{"compound": "N on O's site in amorphous In-Zn oxide (In:Zn = 2:1)", "system": "at an O site originally bonded to Zn at 2.07 Å, Zn at 2.10 Å, In at 2.17 Å, In at 2.32 Å, Fermi level at the conduction band minimum, against ½N2 and ½O2", "method": "r2SCAN", "remark": "a learned potential made the glass; not checked against measurements, and a related check on crystals missed; one site in one model; in a larger cell the conduction band may take its electrons", "defect formation energy E^f[X^q] for q = -1 [eV]": 4.54}
{"compound": "CCHCHC on the (211) surface of rhodium", "method": "rev-vdW-DF2", "remark": "this method missed its lab check", "formation energy relative to CH4(g) and H2(g) [eV]": 3.69}
{"compound": "N_O in low-density a-InGaZnO4 (4.75 g/cm³)", "system": "at an O site with original bond lengths of 1.86 and 1.89 Å (Ga–O) and 2.23 Å (In–O), EF at the CBM, relative to ½N2 and ½O2", "method": "HSE06", "remark": "a learned potential made the glass; not checked against measurements, and a related check on crystals missed; one site in one model; includes a lasting rearrangement of the glass", "defect formation energy E^f[X^q] for q = +1 [eV]": 5.37}
{"compound": "O vacancy with one H inside, in amorphous GaZnO (cation ratio Ga:Zn = 2:1)", "system": "site-averaged, EF at the CBM, relative to ½O2 and ½H2", "method": "HSE06 (relaxed in HSE06)", "remark": "a learned potential made the glass; not checked against measurements", "defect formation energy E^f[X^q] for q = +1 [eV]": 3.94}
{"compound": "Ir(CO)4 on the (111) surface of iridium", "method": "r2SCAN+rVV10//rev-vdW-DF2", "remark": "the same calculation in rev-vdW-DF2 missed its lab check; a ligand is bound by another atom than usual; some starts fell apart, so it may be short-lived", "formation energy taking Ir(s), CH4(g), H2O(g) and H2(g) as the reference states [eV]": 5.53}
{"compound": "CHCHC on the Al-terminated (110) surface of Al3Ti", "method": "RPBE//rev-vdW-DF2", "remark": "the same calculation in rev-vdW-DF2 missed its lab check", "formation energy relative to CH4(g) and H2(g) [eV]": 4.69}
{"compound": "Ru(CH3NC(CH2)NCH3) adsorbed on Ru(10-11)", "method": "rev-vdW-DF2", "remark": "this method missed its lab check", "formation energy taking Ru(s), CH4(g), NH3(g) and H2(g) as the reference states [eV]": 3.48}
{"compound": "interstitial N2 molecule in 10:1:1 amorphous In-Ga-Zn oxide (ratio In:Ga:Zn)", "system": "at a site next to a void, relaxing in charge state 0 to molecular N2 with one N not bonded to any metal and the other bonded to Zn at 2.32 Å, Fermi level at the CBM, relative to N2 gas", "method": "r2SCAN", "remark": "a learned potential made the glass; not checked against measurements; without dispersion; one site in one model", "defect formation energy E^f[X^q] for q = 0 [eV]": 1.54}
{"compound": "atomic H coadsorbed with 7.1 preadsorbed F atoms per nm² on Mo(110)", "system": "slab cell with a surface area of 1.12 nm²", "method": "RPBE//rev-vdW-DF2", "remark": "the same calculation in rev-vdW-DF2 missed its lab check on clean surfaces", "reaction energy of formation from gaseous H2 [eV]": -0.29, "adsorption energy difference from the bare surface (positive if weaker) [eV]": 0.29}
{"compound": "CH3C(CH2)NC(CH3)NCCH3 on Ni-terminated delta-Ni2Si(100) (axes b < a < c)", "method": "rev-vdW-DF2", "remark": "this method missed its lab check", "formation energy referenced to gas-phase CH4, NH3 and H2 [eV]": 6.48}
{"compound": "oxygen vacancy near the Al2O3/GaN(0001) interface", "system": "2.9 Å deep in a-Al2O3 on N-face GaN (000-1), interface 2, 3 Al neighbours, Fermi level at the GaN valence-band maximum, chemical potential from the O2 molecule", "method": "HISS", "remark": "one site in one model; not checked against measurements", "E^f (q = +1) [eV]": 4.46, "E^f (q = 0) [eV]": 6.20}
{"compound": "SiHF/C54-TiSi2(111) (Si-terminated)", "method": "rev-vdW-DF2", "remark": "this method missed its lab check", "formation energy referenced to gas-phase HF, SiH4 and H2 [eV]": -1.58}
{"compound": "F interstitial in amorphous In-Ga-Zn-O (In:Ga:Zn = 1:4:1)", "system": "fluoride site at q = -1, bond lengths F–Ga 1.84 Å and F–Zn 2.44 Å, EF at the CBM, referenced to ½F2", "method": "HSE06", "remark": "a learned potential made the glass; not checked against measurements; one site in one model", "defect formation energy E^f[X^q] for q = -1 [eV]": -3.92}
{"compound": "atomic Si adsorbed on Si-terminated CoSi2(111) precovered with 16.1 Si per nm²", "system": "1.49 nm² cell", "method": "rev-vdW-DF2", "remark": "this method missed its lab check on clean surfaces", "formation energy relative to SiH4(g) and H2(g) [eV]": 0.26}
{"compound": "SiH3SiH2SiH2 adsorbed on Si-terminated TaSi2(10-12)", "method": "RPBE//rev-vdW-DF2", "remark": "the same calculation in rev-vdW-DF2 missed its lab check; some starts fell apart, so it may be short-lived", "formation energy relative to SiH4(g) and H2(g) [eV]": -0.37}
{"compound": "Mo(PF3)(ads) on hex. MoSi2(10-11) (Si-term.)", "method": "r2SCAN+rVV10//rev-vdW-DF2", "remark": "the same calculation in rev-vdW-DF2 missed its lab check", "formation energy taking Mo(s), HF(g), PH3(g) and H2(g) as the reference states [eV]": -1.90}